PET-OMat-S (machine-learned potential) predicts that Hg2Ga2S3Te (Pm, no. 6) has a lowest optical phonon at the zone centre (negative if imaginary) of -36.05 cm⁻¹. SevenNet-l3i5 (machine-learned potential) gives Cu3Pt2Ni (P3m1) a lowest optical phonon at the zone centre (negative if imaginary) of 40.17 cm⁻¹. MACE-MPA-0 (machine-learned potential) gives Nb2VW3 (P4/mmm, no. 123) a lowest optical phonon at the zone centre (negative if imaginary) of 74.57 cm⁻¹. PET-OMat-S (machine-learned potential) predicts that Ag2CuAl2 (C2/m, no. 12) has a lowest optical phonon at the zone centre (negative if imaginary) of 75.70 cm⁻¹. GGA-PBEsol predicts that Cd3Hg2Se4Te (Imm2, no. 44) has a lowest optical phonon at the zone centre (negative if imaginary) of 21.63 cm⁻¹. GGA-PBEsol predicts that half-Heusler MgCuSb (F-43m) (+1.5% biaxial strain in the (001) plane) has a lowest optical phonon at the zone centre (negative if imaginary) of 157.8 cm⁻¹. DFT-LDA predicts that CdHg3S3Te (R3m, no. 160) has a lowest optical phonon at the zone centre (negative if imaginary) of 13.90 cm⁻¹. HISS gives In2BiSe (P4/mmm, no. 123) a lowest optical phonon at the zone centre (negative if imaginary) of -55.63 cm⁻¹. SevenNet-l3i5 (machine-learned potential) predicts that Fe2Co2Ni (R3m, no. 160) has a lowest optical phonon at the zone centre (negative if imaginary) of 68.89 cm⁻¹. PET-OMAD-S (machine-learned potential) predicts that Sc6C (P-31m) has a lowest optical phonon at the zone centre (negative if imaginary) of 125.1 cm⁻¹. PET-OMat-S+D3(BJ) (machine-learned potential) gives K2PbBr6 (I4/m, no. 87) a lowest optical phonon at the zone centre (negative if imaginary) of 17.28 cm⁻¹. SevenNet-l3i5 (machine-learned potential) predicts that Al3BN2P2 (P3m1, no. 156) has a lowest optical phonon at the zone centre (negative if imaginary) of 75.75 cm⁻¹. PET-OMat-S (machine-learned potential) gives niccolite (nickel arsenide) (+3% (10-10) biaxial strain) a lowest optical phonon at the zone centre (negative if imaginary) of 106.2 cm⁻¹. PET-OMat-S (machine-learned potential) gives FeCo3Pt (P21/m) a lowest optical phonon at the zone centre (negative if imaginary) of 98.70 cm⁻¹. MACE-MPA-0+D3(BJ) (machine-learned potential) predicts that PbZn7O8 (P3m1, no. 156) has a lowest optical phonon at the zone centre (negative if imaginary) of 51.56 cm⁻¹. GGA-PBEsol gives Hf8Si (I4/mmm) a lowest optical phonon at the zone centre (negative if imaginary) of 75.55 cm⁻¹. HSE12s predicts that Sr2Zn2GeSn (P-6m2, no. 187) has a lowest optical phonon at the zone centre (negative if imaginary) of 66.86 cm⁻¹. GGA-PBEsol predicts that BaMg2Si2O7 (C2/c, no. 15) (+4.5% (001) biaxial strain) has a lowest optical phonon at the zone centre (negative if imaginary) of 33.68 cm⁻¹. PET-MAD-S 1.6 (machine-learned potential) gives Pb2ZnHgTe4 (Cmmm, no. 65) a lowest optical phonon at the zone centre (negative if imaginary) of -86.33 cm⁻¹. PET-OMat-S (machine-learned potential) gives FeCuBi2O6 (R3, no. 146) (remark: not the ground state) a lowest optical phonon at the zone centre (negative if imaginary) of 92.46 cm⁻¹. MACE-MPA-0 (machine-learned potential) predicts that Lu2Sc3Ga2N7 (I4mm, no. 107) has a lowest optical phonon at the zone centre (negative if imaginary) of -175.9 cm⁻¹. rVV10 predicts that C10H10Br2N2 (P-1, no. 2) has a lowest optical phonon at the zone centre (negative if imaginary) of 30.50 cm⁻¹. DFT-LDA gives Be3HgS4 (P-43m, no. 215) a lowest optical phonon at the zone centre (negative if imaginary) of 88.99 cm⁻¹. PET-OMat-S (machine-learned potential) gives Ni3Sn2Bi (Cmcm, no. 63) a lowest optical phonon at the zone centre (negative if imaginary) of 72.73 cm⁻¹. HISS predicts that Co4ZnGa3 (P4/mmm) has a lowest optical phonon at the zone centre (negative if imaginary) of 108.3 cm⁻¹. MACE-MPA-0 (machine-learned potential) gives Ni2AuAl4 (R-3m, no. 166) a lowest optical phonon at the zone centre (negative if imaginary) of 72.79 cm⁻¹. GGA-PBEsol gives V6NiBi2 (P-62m) a lowest optical phonon at the zone centre (negative if imaginary) of -27.58 cm⁻¹. HSE predicts that LaRhAl4Si2 (P4/mmm, no. 123) has a lowest optical phonon at the zone centre (negative if imaginary) of 91.83 cm⁻¹. PET-OMat-S (machine-learned potential) predicts that Zr2CoRuSi2 (C2/m, no. 12) has a lowest optical phonon at the zone centre (negative if imaginary) of 140.2 cm⁻¹. GGA-PBEsol predicts that Fe4Pt3Pd (Pmmm, no. 47) has a lowest optical phonon at the zone centre (negative if imaginary) of 86.80 cm⁻¹. MACE-MPA-0 (machine-learned potential) predicts that W4GaGeC2 (P-6m2) has a lowest optical phonon at the zone centre (negative if imaginary) of 48.70 cm⁻¹. SevenNet-l3i5 (machine-learned potential) predicts that Ca3Ga3Si2SbO14 (P321, no. 150) has a lowest optical phonon at the zone centre (negative if imaginary) of 36.16 cm⁻¹.